ordered Ta0.5Nb0.5C (P4/mmm, tetragonal) | PET-OMAD-S (machine-learned potential) | frequency of the lowest Γ-point optical mode (negative values denote imaginary frequencies): 132.1 cm^-1
WSiC2 (P63mc) | DFT-PBE | frequency of the lowest Γ-point optical mode (negative values denote imaginary frequencies): 51.98 cm^-1
CoCdAs (P4/nmm, tetragonal) | DFT-PBEsol | frequency of the lowest Γ-point optical mode (negative values denote imaginary frequencies): 76.89 cm^-1
ZrGeO4 (Cmmm) | DFT-r2SCAN | frequency of the lowest Γ-point optical mode (negative values denote imaginary frequencies): 131.8 cm^-1